| Formula | Symmetry | Case | Functional | Remark | Substitution energy E_sub [eV] |
|---|---|---|---|---|---|
| Mg3S2Se | #156 | arsenic at the sulfur position (As_S) (site 2 of 2), substituted fraction x = 1/8 | DFT-PBE | doubtful: it includes the strain energy of another functional's geometry | 3.33 |
| GeMg2O6Sn | #146 | silicon at the germanium position (Si_Ge), substituted fraction x = 1/4 | MACE-MPA-0 (machine-learned potential) | - | -2.56 |
| TiWAl6 | P4/mmm | Sc substituting for Ti, 1 in 4 | DFT-PBE | - | 0.27 |
| CSi | #156 | boron at the carbon position (B_C) (site 1 of 5), substituted fraction x = 1/20 | PBE+D3(BJ) | doubtful: it includes the strain energy of another functional's geometry | 2.10 |
| BaCaAl8 | Cmmm | Rb substituting for Ba, 1 in 4 | DFT-PBE | - | 1.61 |
| Sn3S2Se4 | Cm | Sb substituting for S (site 1 of 2), 1 in 6 | rev-vdW-DF2 | - | 1.26 |
| CaF4Sr | #123 | yttrium at the calcium position (Y_Ca), substituted fraction x = 1/4 | DFT-PBE | - | 1.86 |
| HfO4Ti | #18 | vanadium at the titanium position, substituted fraction x = 1/4 | DFT-PBE | - | 2.32 |
| GeNiPdSi | #26 | platinum at the nickel position (Pt_Ni), substituted fraction x = 1/8 | DFT-PBEsol | - | -0.22 |
| CdTiCl6 | - | Nb substituting for Ti in a sheet, 1 in 4 | DFT (LDA) | doubtful: it includes the strain energy of another functional's geometry | 1.75 |
| Zr2BC | R-3m | Ta substituting for Zr, 1 in 14 | PW91 | doubtful: it includes the strain energy of another functional's geometry | -0.22 |
| Hg3Zn3Se3Te2S | P31m | B substituting for Zn, 1 in 9 | PBE+D3(BJ) | doubtful: it includes the strain energy of another functional's geometry | 2.85 |